Calculated properties

Task: estimate the r²SCAN result for the palladium indium sulfide Pd₈In₂S (Immm).
Answer: interband contribution to ε2 at 3 eV 11 and interband contribution to ε2 at 5 eV 5.7

Q: What does r²SCAN give for BaPdAg₂In₄ intermetallic (R3̄m)?
A: The interband contribution to ε2 at 3 eV is 12 and the interband contribution to ε2 at 5 eV is 4.4.

Task: estimate the r²SCAN result for MgNiRhSb (F-43m).
Answer: interband contribution to ε2 at 3 eV 11 and interband contribution to ε2 at 5 eV 6.2

Task: estimate the r²SCAN result for the yttrium rhodium silicide Y₂RhSi₃ (P6/mmm).
Answer: interband contribution to ε2 at 0.5 eV 29, interband contribution to ε2 at 0.75 eV 19, interband contribution to ε2 at 1 eV 19, interband contribution to ε2 at 1.25 eV 19, interband contribution to ε2 at 1.5 eV 16 and interband contribution to ε2 at 2 eV 22

Task: estimate the r²SCAN result for the zirconium iron cobalt phosphide ZrFeCoP₂ (I4̄m2).
Answer: interband contribution to ε2 at 0.5 eV 44, interband contribution to ε2 at 0.75 eV 51, interband contribution to ε2 at 1 eV 34, interband contribution to ε2 at 1.25 eV 32, interband contribution to ε2 at 1.5 eV 26 and interband contribution to ε2 at 2 eV 15

Task: estimate the r²SCAN result for MgRh₃ intermetallic (I4/mmm).
Answer: interband contribution to ε2 at 0.5 eV 111, interband contribution to ε2 at 0.75 eV 77, interband contribution to ε2 at 1 eV 62, interband contribution to ε2 at 1.25 eV 50, interband contribution to ε2 at 1.5 eV 48 and interband contribution to ε2 at 2 eV 31

Task: estimate the r²SCAN result for NbCuZn intermetallic (I4mm).
Answer: interband contribution to ε2 at 3 eV 18 and interband contribution to ε2 at 5 eV 10

Task: estimate the r²SCAN result for Pt2AuTe3 (P-3m1).
Answer: interband contribution to ε2 at 0.5 eV 44, interband contribution to ε2 at 0.75 eV 44, interband contribution to ε2 at 1 eV 30, interband contribution to ε2 at 1.25 eV 27, interband contribution to ε2 at 1.5 eV 33 and interband contribution to ε2 at 2 eV 30

Q: What does r²SCAN give for La2NS (R-3m)?
A: The interband contribution to ε2 at 3 eV is 3.5 and the interband contribution to ε2 at 5 eV is 8.5.

Task: estimate the r²SCAN result for Ca₂Ag₄Al₃ intermetallic (Cmce).
Answer: interband contribution to ε2 at 3 eV 5.1 and interband contribution to ε2 at 5 eV 4.5

Task: estimate the r²SCAN result for LaAg₂Ga intermetallic (Amm2).
Answer: interband contribution to ε2 at 3 eV 9.5 and interband contribution to ε2 at 5 eV 6.3

Q: What does r²SCAN give for PdIn₆ intermetallic (P4/mmm)?
A: The interband contribution to ε2 at 0.5 eV is 153, the interband contribution to ε2 at 0.75 eV is 110, the interband contribution to ε2 at 1 eV is 66, the interband contribution to ε2 at 1.25 eV is 44, the interband contribution to ε2 at 1.5 eV is 31 and the interband contribution to ε2 at 2 eV is 15.